Crystal & Symmetry & Case & Theory & Remark & Calculated band gap [eV] & experimental value \\
\hline
orthorhombic MgSnS$_{2}$ & Pmm2, no. 25 & - & rSCAN & - & 0.21 & - \\
rhombohedral BiVCl$_{6}$ & R-3, no. 148 & +1% strain applied along the [0001] axis & HSE06 hybrid DFT & - & 2.56 & - \\
B1 CdS & - & P = 2.5 GPa & TASK & - & 1.28 & CdS (phase not stated) at ambient pressure: band gap = 2.43 eV (298 K, direct, bulk value) \\
trigonal Zr$_{2}$TiS$_{4}$Se$_{2}$ & P3m1, no. 156 & +2% strain applied along the [11-20] axis & HSE06+D3 & - & 0.72 & - \\
cubic C$_{4}$H$_{6}$AuF$_{6}$N$_{2}$P & Pa-3, no. 205 & - & HISS+SOC & - & 6.00 & - \\
monoclinic Ga$_{2}$F$_{3}$ & C2/m, no. 12 & P = 16 GPa & r2SCAN meta-GGA & - & 1.23 & - \\
trigonal ZrSb$_{2}$O$_{6}$F$_{2}$ & P-3m1, no. 164 & - & DSH & - & 5.54 & - \\
In2Al4As3P3 & P3m1 & -0.75% biaxial strain in the (0001) plane & HSE06 hybrid DFT & - & 1.40 & - \\
MoCr3Al2C2 & P3m1 & - & HSE06 hybrid DFT & - & 0.00 & - \\
monoclinic C$_{12}$H$_{12}$Se$_{4}$ & C2/m, no. 12 & P = 4.5 GPa & HISS+SOC & - & 2.22 & - \\
Sn$_{2}$SeTe & - & ultrathin sheet, both in-plane lattice constants changed by -1.2% & DFT (PBEsol) & - & 0.00 & - \\
orthorhombic Y$_{3}$TaSe$_{7}$ & Cmcm, no. 63 & - & r2SCANh & - & 1.17 & - \\
tetragonal CdHg$_{2}$ZnTe$_{4}$ & I-4, no. 82 & -1.6% biaxial strain parallel to (001) & CAM-B3LYP & - & 2.95 & - \\
monoclinic Zr$_{2}$CoNiSi$_{2}$ & C2/m, no. 12 & -1.5% strain applied along the [100] axis & DFT (PBEsol) & - & 0.00 & - \\
ErZrCo2 & Fm-3m & +3% biaxial strain in the (110) plane, other dimensions held & HSE06 hybrid DFT & - & 0.00 & - \\
triclinic Li$_{2}$HPS$_{4}$ & P1, no. 1 & - & B3LYP & - & 4.05 & - \\
CaGe2O5 & P-1 & +3% biaxial strain in the (010) plane, other dimensions held & HSE06 hybrid DFT & - & 3.94 & - \\
monoclinic MgHg$_{3}$Se$_{4}$ & C2/m, no. 12 & - & WC & - & 0.21 & - \\
tetragonal Mg$_{2}$CdZn$_{2}$S$_{5}$ & I-4m2, no. 119 & - & LMBJ & - & 3.83 & - \\
tetragonal VRhAu & I4mm, no. 107 & cell parameters taken from NbRhAu & r2SCAN meta-GGA & - & 0.00 & - \\
tetragonal B$_{4}$P$_{3}$As & I-42m, no. 121 & uniaxial strain ∥ [001]: -3%, transverse dimensions constant & HSE06 hybrid DFT & - & 1.43 & - \\
tetragonal IrCoNi$_{4}$Al$_{6}$ & I4mm, no. 107 & - & HSEsol & - & 0.00 & - \\
triclinic Mg$_{2}$MnN$_{3}$ & P-1, no. 2 & - & HSE06 hybrid DFT & doubtful: the step to a band edge, which was taken from another method's bands, may not hold here & 2.04 & - \\
Be2Si2BiAs3 & C2 & - & DFT (PBEsol) & - & 0.40 & - \\